PBEsol gives Ge substituting for O (2-fold site) in BaSi4O9 in P-6c2 (1 in 18) a calculated widest band gap in the vicinity of the Fermi level of 1.727 eV and a calculated energy gap between occupied and unoccupied states of 1.727 eV.

r2SCAN predicts that Mo_W in orthorhombic HfWSi in Pnma, #62 (25% Mo) has a DOS within ~0.4 eV of E_F of 0.384 states/eV per atom.